Task: estimate the LAK on r²SCAN geometries result for an O atom (bonded to 2 In and 2 Zn; 2.57 Å from the defect) at an O vacancy (charge 0; the missing O was bonded to 1 In, 2 Ga and 1 Zn; nearest metals Ga at 1.5 Å, Zn at 1.7 Å, Ga at 2.4 Å, In at 2.5 Å and In at 3.5 Å) in amorphous InGaZnO4 (cooled at 270 K/ps) (remark: such values missed their lab check; a learned potential made the glass).
Answer: ¹⁷O NMR quadrupolar coupling parameter C_Q -1.69 MHz